Simulation summary

At the hybrid DFT (HSE06) level, a C-for-N substitution in AgHf₂NZr (space group P2/m) (1 out of 6) shows an average DOS within approximately ±0.4 eV of the Fermi level of 0.352 states/eV per atom.
At the DFT-LDA level, a W-for-Co substitution (6-fold site) in Co₇Ge₆Hf₄ (space group Im3̄m) (1 out of 14) shows an average DOS within approximately ±0.4 eV of the Fermi level of 0.493 states/eV per atom.
According to DFT (r2SCAN), N substituting for O (6-fold site) in BaLaFeNbO6 (space group I-4) (1 in 24) has an average DOS within approximately ±0.4 eV of the Fermi level of 0.144 states/eV per atom, a spin polarization P close to the Fermi level of -100 %, a total spin moment ms of the cell of 17 μB and a largest local spin magnetic moment μ_spin of 3.745 μB.
According to hybrid DFT (HSE06), a neutral Mo vacancy (site 4 of 4) in TiNbMo6 (space group Amm2) (32-atom cell) has an average DOS within approximately ±0.4 eV of the Fermi level of 0.599 states/eV per atom.
At the rev-vdW-DF2 level, La₂Pd₂SnZn (space group Pmc2₁) shows an average DOS within approximately ±0.4 eV of the Fermi level of 0.642 states/eV per atom.
According to DFT (r2SCAN), an Ir-for-Hf substitution in AlB2-type hafnium diboride (space group P6/mmm) (1 out of 8) has an average DOS within approximately ±0.4 eV of the Fermi level of 0.189 states/eV per atom.
At the r2SCAN+D3(BJ) level, BiCuMg₁₄ (space group P6̄m2) shows an average DOS within approximately ±0.4 eV of the Fermi level of 0.349 states/eV per atom.
At the r2SCAN+D4+SOC level, a neutral Au-on-Ag antisite (12-fold site) in Au8Ag3In2 (space group Cmmm) (26-atom cell) shows an average DOS within approximately ±0.4 eV of the Fermi level of 0.300 states/eV per atom.
At the DFT (r2SCAN) level, a neutral C interstitial in NiHfP2 (space group P4/nmm) (32-atom cell) (remark: doubtful: the average over energy may be far from the value at the Fermi level itself, and can even change the other way) shows an average DOS within approximately ±0.4 eV of the Fermi level of 0.371 states/eV per atom.
According to mBEEF, Pt2In3 (space group P-3m1) has an average DOS within approximately ±0.4 eV of the Fermi level of 0.232 states/eV per atom.
According to HSE12, an Ag-for-Cu substitution in Cu₂SiTe₄ (space group P4̄2m) (1 out of 8) has an average DOS within approximately ±0.4 eV of the Fermi level of 0.523 states/eV per atom.
According to DFT (PBEsol), a Mg-for-Fe substitution in diiron boride (Fe₂B) (space group I4/mcm) (1 out of 16) has an average DOS within approximately ±0.4 eV of the Fermi level of 0.860 states/eV per atom, a spin polarization P close to the Fermi level of -9.21 %, a total spin moment ms of the cell of 23.49 μB and a largest local spin magnetic moment μ_spin of 1.760 μB.
According to DFT-LDA, an In-for-Ir substitution (site 3 of 3) in Ir₃Ru (space group C2/m) (1 out of 24) has an average DOS within approximately ±0.4 eV of the Fermi level of 0.916 states/eV per atom.
At the hybrid DFT (HSE06) level, an In-for-Pd substitution in Ba₃PdSr₂ (space group Immm) (25% In doping) shows an average DOS within approximately ±0.4 eV of the Fermi level of 0.972 states/eV per atom.
According to HSE12s, Co₃GeNiSi (space group Pmn2₁) has an average DOS within approximately ±0.4 eV of the Fermi level of 0.253 states/eV per atom, a spin polarization P close to the Fermi level of -10.81 % and a largest local spin magnetic moment μ_spin of 1.918 μB.
According to DFT (r2SCAN), a neutral In vacancy (11-fold site) in Zr2In9 (space group P-3) (33-atom cell) has an average DOS within approximately ±0.4 eV of the Fermi level of 0.384 states/eV per atom.
According to r2SCAN+rVV10, Ni₃Sc₂Si (space group P6₃/mmc) has an average DOS within approximately ±0.4 eV of the Fermi level of 0.549 states/eV per atom.
At the hybrid DFT (HSE06) level, Mg substituting for Zn in LaAu2Zn2 (space group I4/mmm) (1 in 10) shows an average DOS within approximately ±0.4 eV of the Fermi level of 0.459 states/eV per atom.
At the hybrid DFT (HSE06) level, a Cu-for-Au substitution in AuPdSn (space group I4mm) (1 out of 9) shows an average DOS within approximately ±0.4 eV of the Fermi level of 0.299 states/eV per atom.
According to DFT (PBEsol), a Zn-for-Al substitution in AlBaPdSr (space group R3m) (1 out of 7) has an average DOS within approximately ±0.4 eV of the Fermi level of 0.872 states/eV per atom.
At the DFT-LDA level, a Hf-for-Y substitution in BiPt₂Y₂ (space group P4/mbm) (1 out of 12) (remark: doubtful) shows an average DOS within approximately ±0.4 eV of the Fermi level of 0.433 states/eV per atom.
At the DFT (PBEsol) level, Al₃LaPd₄ (space group C2/m) shows an average DOS within approximately ±0.4 eV of the Fermi level of 0.485 states/eV per atom.
At the hybrid DFT (HSE06) level, ordered Ba₂.₇₅Sr₀.₂₅Zn₃Ga (space group P1) shows an average DOS within approximately ±0.4 eV of the Fermi level of 0.699 states/eV per atom.
At the hybrid DFT (HSE06) level, BaFeN₃ (space group P1̄) (remark: doubtful: the average over energy may be far from the value at the Fermi level itself, and can even change the other way) shows an average DOS within approximately ±0.4 eV of the Fermi level of 0.070 states/eV per atom.